crystal & space group & system & theory & remark & result \\
\hline
m-HfO$_{2}$ & - & Os atom occupying a Hf lattice site (Os$_{\mathrm{Hf}}$), total magnetic moment 0 μB for q = -2 and 1 μB for q = -3 & DD-r2SCAN & a lower electronic state was found; one charge is never the lowest (negative U); such values missed their lab check & relaxation energy in charge state -2, from the equilibrium geometry of charge state -3 2.28 eV \\
GaInO$_{4}$Zn & P2/m, #10 & P atom occupying an O lattice site (P$_{\mathrm{O}}$), ordered-cation cell, O site, neighbours 3 In + 1 Zn, d$_{avg}$ = 2.12 Å, M = 0 μB (q = +7), M = 1 μB (q = +6), metastable at q = +7 & DD-r2SCAN & it has rearranged away from the named sites; one charge is never the lowest (negative U); an unsure charge correction; such values missed their lab check & relaxation energy in charge state +7, from the equilibrium geometry of charge state +6 1.45 eV \\